First-principles data

With PBEsol, we obtain for the (110) surface of InPbTe2 [P4/mmm] (9.5 Å film) a workfunction of 4.38 eV. With r2SCAN, we obtain for trigonal CoNiRu(11-20) [P3m1, No. 156] (thickness t = 3.8 Å) (remark: doubtful) a workfunction of 4.20 eV. With PBE, we obtain for dhcp Au(0001) (thickness t = 16.8 Å) a workfunction of 5.23 eV. As measured, Au (Fm-3m) has a work function of 5.32 eV. With LDA, we obtain for a film with its surfaces parallel to the (11-20) planes of LiPd (t ≈ 10 Å, outermost Li atoms replaced with Cd) a workfunction of 4.60 eV. Calculations on L12-ordered Fe3Pd(111) (thickness t = 4.2 Å) with r2SCAN+rVV10 yield a workfunction of 4.65 eV. With PBE, we obtain for hexagonal Ni3Sn(0001) [P6_3/mmc, No. 194] (thickness t = 4.2 Å) a workfunction of 4.46 eV. With rev-vdW-DF2, we obtain for the (100) surface of LaIrGe3 [I4mm] (8.9 Å film) a workfunction of 4.17 eV. With PBE, we obtain for orthorhombic IrNiSi2(100) [Pmn2_1, No. 31] (thickness t = 7.0 Å) a workfunction of 4.85 eV. With PBE, we obtain for the (311) surface of Ag [Fm-3m] (12.5 Å film) a workfunction of 4.26 eV. When Ag (fcc, Fm-3m) is measured, the work function is 4.31 eV (thermal work function). Calculations on ullmannite-type NiSbSe(001) (thickness t = 12.1 Å) with WC yield a workfunction of 4.61 eV. Calculations on trigonal CN2Ti3(10-10) [P-3m1, No. 164] (thickness t = 10.5 Å) with PBE yield a workfunction of 3.86 eV. Calculations on orthorhombic Si6TaW2(001) [Fmmm, No. 69] (thickness t = 6.9 Å) with PBE yield a workfunction of 4.48 eV. Calculations on trigonal ordered W0.5Mo0.5C(10-10) [P-3m1, No. 164] (thickness t = 10.1 Å) with PBE yield a workfunction of 4.55 eV. With PBEsol, we obtain for the (100) surface of tetragonal LaC2 [I4/mmm] (3.9 Å film) a workfunction of 3.14 eV. With LDA+SOC, we obtain for a 2D slab of trigonal Te2Zr [P-3m1, No. 164] (2 monolayers) a workfunction of 5.10 eV. Calculations on the (001) surface of fcc Yb [Fm-3m] (5.4 Å film) with HSE06 (remark: doubtful) yield a workfunction of 2.37 eV. In the lab, Yb (Fm-3m) shows a work function of 2.6 eV (approximate value). With PBEsol, we obtain for rhombohedral CdLi(10-10) [R-3m, No. 166] (thickness t = 5.2 Å) a workfunction of 3.56 eV. With r2SCAN, we obtain for tetragonal InSn(110) [P4/mmm, No. 123] (thickness t = 4.7 Å) a workfunction of 4.43 eV. With PBEsol, we obtain for a film with its surfaces parallel to the (001) planes of SiTi (t ≈ 10 Å, outermost Si atoms replaced with C) a workfunction of 3.23 eV. With PBE, we obtain for a (110) film of PtGa (about 10 Å thick, with Mg for the outermost Ga) a workfunction of 3.77 eV. Calculations on cubic B6Sr(110) [Pm-3m, No. 221] (thickness t = 8.9 Å) with r2SCAN yield a workfunction of 4.90 eV. When B6Sr (Pm-3m) is measured, the work function is 2.67 eV (thermionic emission). Calculations on monoclinic NbP2(100) [C2/m, No. 12] (thickness t = 3.9 Å) with r2SCAN yield a workfunction of 4.20 eV. Calculations on monoclinic GeNiPtSi(010) [P2_1/m, No. 11] (thickness t = 3.5 Å) with r2SCAN yield a workfunction of 4.61 eV. With PBEsol, we obtain for a film with its surfaces parallel to the (100) planes of Au2CuPt3 (~9 Å thick, indexed on the ordered crystal's axes) a workfunction of 5.39 eV.